Computed values

[r2SCAN meta-GGA] YSc3C2Te2 (P3m1): intrinsic resistivity at 300 K = 61.2 uOhm cm
[r2SCAN meta-GGA] TiAu5 (P-62m), on the lattice of ScAu5: intrinsic resistivity at 300 K = 38.8 uOhm cm
[r2SCAN meta-GGA] Ti3MoRu2 (Cmmm): intrinsic resistivity at 300 K = 15.8 uOhm cm
[r2SCAN meta-GGA] NiSi2 (Fm-3m), +3% uniaxial strain along [110], other dimensions held: intrinsic resistivity at 300 K = 11.4 uOhm cm [measured: unstrained NiSi2 (Fm-3m): resistivity = 50 μΩ cm]
[DFT (PBEsol)] ScNi4Cd (F-43m): intrinsic resistivity at 300 K = 12.4 uOhm cm
[r2SCAN meta-GGA] Y2Cu2Zn (Immm): intrinsic resistivity at 300 K = 48.9 uOhm cm
[r2SCAN meta-GGA] SrMgPdZn (R3m): intrinsic resistivity at 300 K = 16.5 uOhm cm
[DFT (PBEsol)] La2NiGe3 (Pmm2): intrinsic resistivity at 300 K = 79.9 uOhm cm